DFT results

Compound  Case  Functional  Remark  Result
amorphous SiO2 surface bearing 4.1 OH groups per nm²  reaction RuCpEt(CO)2 → Ru(C5H5)Et(CO)* + CO (RuCpEt(CO)2 = dicarbonyl(cyclopentadienyl)(ethyl)ruthenium) at a full inhibitor layer of acetic acid (bound by AcOH + OH* → C2H3O2* + H2O; 3.4 per nm²), less one molecule per cell,, 1.45 nm² supercell  r²SCAN+rVV10  an unconfirmed saddle; one patch of a glass that a learned potential made; the slab has a lower form  partial charge of the reacting O atom at the transition state from Bader analysis -1.46 e; partial charge of the reacting Ru atom at the transition state from Bader analysis 0.79 e; partial charge of the reacting C atom at the transition state from Bader analysis 1.13 e
amorphous MoO3, OH coverage 4.1 nm⁻² (native MoOx model)  reaction Mo(PhEt)2 → C16H19Mo* + H* (by C-H scission; Mo(PhEt)2 = bis(ethylbenzene)molybdenum), 1.46 nm² supercell  r²SCAN+rVV10  one patch of a glass that a learned potential made  partial charge of the reacting O atom at the transition state from Bader analysis -1.09 e; partial charge of the reacting Mo atom at the transition state from Bader analysis 2.76 e; partial charge of the reacting C atom at the transition state from Bader analysis -0.32 e; partial charge of the reacting H atom at the transition state from Bader analysis 0.60 e
amorphous Al2O3 with 7.2 OH per nm²  reaction O-H* + InCp → O-In* + CpH (InCp = (cyclopentadienyl)indium) at a full inhibitor layer of aniline (bound by aniline + OH* → C6H6N* + H2O; 4.5 per nm²), 1.11 nm² cell  r²SCAN+rVV10  one patch of a glass that a learned potential made; the slab has a lower form  partial charge of the reacting O atom at the transition state from Bader analysis -1.58 e; partial charge of the reacting H atom at the transition state from Bader analysis 0.48 e; partial charge of the reacting In atom at the transition state from Bader analysis 0.71 e; partial charge of the reacting C atom at the transition state from Bader analysis -0.30 e
amorphous HfO2 surface bearing 6.7 OH groups per nm²  reaction Hf(NMe2)4 → HfC8H24N4(H)* (in which the surface's O-H bond parts, with what it took from the surface in brackets; Hf(NMe2)4 = tetrakis(dimethylamido)hafnium) at a full inhibitor layer of pinacolborane (bound by HBpin + H* → BC6H12O2* + H2; 3.3 per nm²), less one molecule per cell,, 1.19 nm² supercell  r²SCAN+rVV10  one patch of a glass that a learned potential made  partial charge of the reacting O atom at the transition state from Bader analysis -1.31 e; partial charge of the reacting H atom at the transition state from Bader analysis 0.58 e; partial charge of the reacting N atom at the transition state from Bader analysis -1.17 e
wurtzite-type CoO(0001) surface with a bridging OH coverage of 5.7 nm⁻² (model of the native oxide of Co)  reaction O-H* + MoO2Cl2 → O-MoO2Cl* + HCl at a full inhibitor layer of aniline (bound by aniline + OH* → C6H6N* + H2O; 3.6 per nm²), less one molecule per cell,, 1.40 nm² supercell  r²SCAN+rVV10  the reference layer relaxed to a lower form  partial charge of the reacting O atom at the transition state from Bader analysis -1.18 e; partial charge of the reacting H atom at the transition state from Bader analysis 0.57 e; partial charge of the reacting Mo atom at the transition state from Bader analysis 2.52 e; partial charge of the reacting Cl atom at the transition state from Bader analysis -0.69 e